first transition structure for H₃O⁺-assisted scission of the Si-O bond of Si(OH)₃-OSi(OH)₃, a molecular model of SiO₂, by H₃PO₄ in water, 3 further explicit waters, etchant at 1 mol/L, its parts already together, associative path; at this point: Si-O forms and H transfer by ωB97M-V/SMD//B3LYP-D4 => Si-O Wiberg bond order (bond to the leaving group) 0.68, central Si atomic charge (IAO) 1.91 e, q_IAO(leaving O) -1.01 e, forming-bond Si–O Wiberg index 0.24
third transition state for Si–O bond cleavage in Si(OH)₂F-OSi(OH)₃ (SiO₂ cluster model) by H₂SO₄ in water, 3 further explicit waters, etchant at 1 mol/L, its parts already together, associative path; at this point: Si-O breaks by ωB97M-V/SMD//B3LYP-D4 => Si-O Wiberg bond order (bond to the leaving group) 0.19, central Si atomic charge (IAO) 1.97 e, q_IAO(leaving O) -0.87 e
the first transition state in the aqueous cleavage of the Si-O bond of SiH(SiH3)2-OH (a cluster model of silicon) by F⁻, 3 further explicit waters, etchant at 1 mol/L, associative path; at this point: Si-F forms by ωB97M-V/SMD//B3LYP-D4 => Si-O Wiberg bond order (bond to the leaving group) 0.69, central Si atomic charge (IAO) 0.74 e, q_IAO(leaving O) -0.87 e, forming-bond Si–F Wiberg index 0.19
third intermediate in the aqueous cleavage of the Si-O bond of SiF3-OSi(CH3)3 (a cluster model of a silylated oxide or low-k film) by water (helped by H3PO4), 3 further explicit waters, etchant at 1 mol/L, associative path; at this point: adduct by ωB97M-V/SMD//B3LYP-D4 => Si-O Wiberg bond order (bond to the leaving group) 0.42, central Si atomic charge (IAO) 2.03 e, q_IAO(leaving O) -0.82 e
third intermediate in the aqueous cleavage of the Si-O bond of Si(OH)F2-OSiH3 (a cluster model of SiO2) by two HF, 3 further explicit waters, etchant at 1 mol/L, its parts already together, associative path; at this point: adduct by ωB97M-V/SMD//B3LYP-D4 (remark: a structure keeps a stray imaginary mode) => Si-O Wiberg bond order (bond to the leaving group) 0.67, central Si atomic charge (IAO) 2.03 e, q_IAO(leaving O) -1.01 e
third transition state in the aqueous cleavage of the Si-O bond of Si(OH)-O at a corner of the prism Si6O9, on the edge between its two triangles, whose other corners bear H (a cluster model of SiO2) by water, 3 further explicit waters, in pure water, associative path; at this point: Si-O breaks and 2 H transfers by ωB97M-V/SMD//B3LYP-D4 => Si-O Wiberg bond order (bond to the leaving group) 0.31, central Si atomic charge (IAO) 1.87 e, q_IAO(leaving O) -0.95 e
third transition state for Si–O bond cleavage in Si(OH)₃-OSiH₃ (SiO₂ cluster model) by HF in water, 6 further explicit waters, etchant at 1 mol/L, associative path; at this point: Si-O breaks by ωB97M-V/SMD//B3LYP-D4 => Si-O Wiberg bond order (bond to the leaving group) 0.23, central Si atomic charge (IAO) 1.94 e, q_IAO(leaving O) -0.86 e
second intermediate in the aqueous cleavage of the Si-O bond of Si(OH)2-O in the ring Si(OH)2O(SiH2O) (a cluster model of strained SiO2) by OH⁻, 3 further explicit waters, etchant at 1 mol/L, associative path; at this point: adduct by ωB97M-V/SMD//B3LYP-D4 => Si-O Wiberg bond order (bond to the leaving group) 0.51, central Si atomic charge (IAO) 1.85 e, q_IAO(leaving O) -1.08 e
the intermediate in the aqueous cleavage of the Si-O bond of Si(OH)-O at a corner of the prism Si6O9, on the edge between its two triangles, whose other corners bear H (a cluster model of SiO2) by H3PO4, 3 further explicit waters, etchant at 1 mol/L, associative path; at this point: adduct by ωB97M-V/SMD//B3LYP-D4 => Si-O Wiberg bond order (bond to the leaving group) 0.64, central Si atomic charge (IAO) 1.87 e, q_IAO(leaving O) -1.01 e
TS2 for Si–O bond cleavage in SiF₃-OSi(OSiH₃)₃ (SiO₂ cluster model) by aqueous HF₂⁻, 3 further explicit waters, etchant at 1 mol/L, associative path; at this point: Si-F forms and H transfer by ωB97M-V/SMD//B3LYP-D4 => Si-O Wiberg bond order (bond to the leaving group) 0.61, central Si atomic charge (IAO) 2.03 e, q_IAO(leaving O) -1.00 e, forming-bond Si–F Wiberg index 0.06
second intermediate of Si-O bond breaking in the aqueous etching of SiO₂ by H₃PO₄ (modeled with the Si(OSiH₃)F₂-OSiH₃ cluster), 3 further explicit waters, etchant at 1 mol/L, associative path; at this point: adduct by ωB97M-V/SMD//B3LYP-D4 => Si-O Wiberg bond order (bond to the leaving group) 0.40, central Si atomic charge (IAO) 1.99 e, q_IAO(leaving O) -0.84 e
1st TS for Si-O cleavage with HF₂⁻(aq) as the etching species and the Si(OH)F₂-OSiH₃ cluster standing in for SiO₂, no further explicit waters, etchant at 1 mol/L, associative path; at this point: Si-F forms by ωB97M-V/SMD//B3LYP-D4 => Si-O Wiberg bond order (bond to the leaving group) 0.75, central Si atomic charge (IAO) 2.04 e, q_IAO(leaving O) -1.02 e, forming-bond Si–F Wiberg index 0.14
second intermediate in the aqueous cleavage of the Si-O bond of SiF3-OSi(CH3)3 (a cluster model of a silylated oxide or low-k film) by acid hydrolysis with H3O⁺, 3 further explicit waters, etchant at 1 mol/L, associative path; at this point: adduct by ωB97M-V/SMD//B3LYP-D4 => Si-O Wiberg bond order (bond to the leaving group) 0.65, central Si atomic charge (IAO) 2.01 e, q_IAO(leaving O) -0.96 e
the intermediate in the aqueous cleavage of the Si-O bond of Si(OH)-O at a corner of the cube Si8O12, whose other corners bear H (a cluster model of SiO2) by HF2⁻, 3 further explicit waters, etchant at 1 mol/L, associative path; at this point: adduct by ωB97M-V/SMD//B3LYP-D4 => Si-O Wiberg bond order (bond to the leaving group) 0.69, central Si atomic charge (IAO) 1.89 e, q_IAO(leaving O) -1.01 e, Wiberg bond order (WBO) of the new silicon–fluorine bond 0.33
first transition state in the aqueous cleavage of the Si-O bond of Si(OH)3-OB(OH)2 (a cluster model of borosilicate glass) by HF, 3 further explicit waters, etchant at 1 mol/L, associative path; at this point: Si-F forms by ωB97M-V/SMD//B3LYP-D4 => Si-O Wiberg bond order (bond to the leaving group) 0.68, central Si atomic charge (IAO) 1.93 e, q_IAO(leaving O) -0.87 e, forming-bond Si–F Wiberg index 0.19
second intermediate in the aqueous cleavage of the Si-O bond of Si(OH)2F-OSi(OH)3 (a cluster model of SiO2) by HF with HCl, 3 further explicit waters, etchant at 1 mol/L, its parts already together, associative path; at this point: adduct by ωB97M-V/SMD//B3LYP-D4 => Si-O Wiberg bond order (bond to the leaving group) 0.39, central Si atomic charge (IAO) 1.99 e, q_IAO(leaving O) -0.87 e
second transition state in the aqueous cleavage of the Si-O bond of Si(OH)2F-OSi(OH)3 (a cluster model of SiO2) by acid hydrolysis with H3O⁺, 3 further explicit waters, etchant at 1 mol/L, associative path; at this point: H transfer by ωB97M-V/SMD//B3LYP-D4 => Si-O Wiberg bond order (bond to the leaving group) 0.57, central Si atomic charge (IAO) 1.95 e, q_IAO(leaving O) -1.04 e
second intermediate in the aqueous cleavage of the Si-O bond of Si(OSiH3)2Cl-OSiH3 (a cluster model of SiO2) by HF with H3O⁺, 3 further explicit waters, etchant at 1 mol/L, its parts already together, associative path; at this point: adduct by ωB97M-V/SMD//B3LYP-D4 => Si-O Wiberg bond order (bond to the leaving group) 0.43, central Si atomic charge (IAO) 1.82 e, q_IAO(leaving O) -0.84 e, Wiberg bond order (WBO) of the new silicon–fluorine bond 0.62
first transition state in the aqueous cleavage of the Si-O bond of Si(SiH3)3-OH (a cluster model of silicon) by F⁻, 3 further explicit waters, etchant at 1 mol/L, associative path; at this point: Si-F forms by ωB97M-V/SMD//B3LYP-D4 => Si-O Wiberg bond order (bond to the leaving group) 0.69, central Si atomic charge (IAO) 0.64 e, q_IAO(leaving O) -0.87 e, forming-bond Si–F Wiberg index 0.19
SiH₃–OSiH₃ in aqueous solution, before reaction begins at the bond denoted by the dash by ωB97M-V/SMD//B3LYP-D4 => Si-O Wiberg bond order (bond to the leaving group) 0.73, central Si atomic charge (IAO) 1.05 e, q_IAO(leaving O) -1.02 e, E_HOMO -10.886 eV, orbital energy of the possibly diffuse LUMO 0.977 eV
second transition state in the aqueous cleavage of the Si-O bond of Si(CH3)3-OSiH3 (a cluster model of a low-k organosilicate) by F⁻ with NH4⁺, 3 further explicit waters, etchant at 1 mol/L, its parts already together, associative path; at this point: Si-O breaks by ωB97M-V/SMD//B3LYP-D4 => Si-O Wiberg bond order (bond to the leaving group) 0.19, central Si atomic charge (IAO) 1.58 e, q_IAO(leaving O) -1.02 e
third intermediate in the aqueous cleavage of the Si-O bond of Si(OH)2F-OSiH3 (a cluster model of SiO2) by acid hydrolysis with H3O⁺, 4 further explicit waters, etchant at 1 mol/L, associative path; at this point: adduct by ωB97M-V/SMD//B3LYP-D4 => Si-O Wiberg bond order (bond to the leaving group) 0.37, central Si atomic charge (IAO) 1.93 e, q_IAO(leaving O) -0.83 e
second transition state in the aqueous cleavage of the Si-O bond of Si(OH)3-OH by OH⁻, 3 further explicit waters, etchant at 1 mol/L, associative path; at this point: Si-O breaks by ωB97M-V/SMD//B3LYP-D4 => Si-O Wiberg bond order (bond to the leaving group) 0.21, central Si atomic charge (IAO) 1.89 e, q_IAO(leaving O) -0.90 e
the second intermediate in the aqueous cleavage of the Si-O bond of Si(NH2)3-OSiH3 (a cluster model of silicon oxynitride) by H3PO4, 3 further explicit waters, etchant at 1 mol/L, associative path; at this point: adduct by ωB97M-V/SMD//B3LYP-D4 => Si-O Wiberg bond order (bond to the leaving group) 0.38, central Si atomic charge (IAO) 1.76 e, q_IAO(leaving O) -0.85 e
second transition state in the aqueous cleavage of the Si-O bond of SiH2(OSiH3)-OSiH3 (a cluster model of hydrogen silsesquioxane) by water, 3 further explicit waters, in pure water, associative path; at this point: H transfer by ωB97M-V/SMD//B3LYP-D4 => Si-O Wiberg bond order (bond to the leaving group) 0.54, central Si atomic charge (IAO) 1.36 e, q_IAO(leaving O) -1.06 e
third transition state for Si–O bond cleavage in Si(OSiH₃)(OH)₂-OSiH₃ (SiO₂ cluster model) by HF in water, 4 further explicit waters, etchant at 1 mol/L, associative path; at this point: Si-O breaks by ωB97M-V/SMD//B3LYP-D4 => Si-O Wiberg bond order (bond to the leaving group) 0.26, central Si atomic charge (IAO) 1.94 e, q_IAO(leaving O) -0.86 e
the third intermediate in the aqueous cleavage of the Si-O bond of Si(OH)3-OH by H2O2 (keeping its O-O bond), 3 further explicit waters, etchant at 1 mol/L, associative path; at this point: adduct by ωB97M-V/SMD//B3LYP-D4 => Si-O Wiberg bond order (bond to the leaving group) 0.37, central Si atomic charge (IAO) 1.88 e, q_IAO(leaving O) -0.70 e
first transition structure for H₃O⁺-assisted scission of the Si-O bond of SiF₃-OSiF₃, a molecular model of SiO₂, by HF in water, 3 further explicit waters, etchant at 1 mol/L, its parts already together, associative path; at this point: Si-F forms and H transfer by ωB97M-V/SMD//B3LYP-D4 => Si-O Wiberg bond order (bond to the leaving group) 0.70, central Si atomic charge (IAO) 2.12 e, q_IAO(leaving O) -1.02 e, forming-bond Si–F Wiberg index 0.16
third intermediate in the aqueous cleavage of the Si-O bond of SiF3-OH by water, 3 further explicit waters, in pure water, associative path; at this point: adduct by ωB97M-V/SMD//B3LYP-D4 => Si-O Wiberg bond order (bond to the leaving group) 0.55, central Si atomic charge (IAO) 2.03 e, q_IAO(leaving O) -0.73 e
TS2 (Si–O hydrolysis assisted by H₂SO₄, SiO₂ model cluster Si(OH)F₂-OSiH₃, aqueous phase), 3 further explicit waters, etchant at 1 mol/L, its parts already together, associative path; at this point: 2 H transfers by ωB97M-V/SMD//B3LYP-D4 => Si-O Wiberg bond order (bond to the leaving group) 0.49, central Si atomic charge (IAO) 1.97 e, q_IAO(leaving O) -0.96 e
the third transition state in the aqueous cleavage of the Si-O bond of Si(OH)F2-OSiH3 (a cluster model of SiO2) by HF2⁻, 3 further explicit waters, etchant at 1 mol/L, associative path; at this point: H transfer by ωB97M-V/SMD//B3LYP-D4 => Si-O Wiberg bond order (bond to the leaving group) 0.43, central Si atomic charge (IAO) 1.96 e, q_IAO(leaving O) -0.92 e
fourth transition state in the aqueous cleavage of the Si-O bond of Si(OSiH3)F2-OSiH3 (a cluster model of SiO2) by HF, 6 further explicit waters, etchant at 1 mol/L, associative path; at this point: Si-O breaks by ωB97M-V/SMD//B3LYP-D4 => Si-O Wiberg bond order (bond to the leaving group) 0.05, central Si atomic charge (IAO) 2.00 e, q_IAO(leaving O) -0.91 e